According to GGA-PBEsol, GeTi3O8 (Pmmm) has an E_f of -2.80 eV atom⁻¹.
According to MACE-MPA-0 (machine-learned potential), the magnesium ruthenium oxide MgRuO3 (R-3) has an E_f of -1.71 eV atom⁻¹.
At the GGA-PBE level, the lead hafnium zirconium oxide Pb2HfZrO6 (Fm-3m) shows an E_f of -2.45 eV atom⁻¹.
At the MACE-MPA-0+D3(BJ) (machine-learned potential) level, CsNaSeO4 (P-3m1) shows an E_f of -1.52 eV atom⁻¹.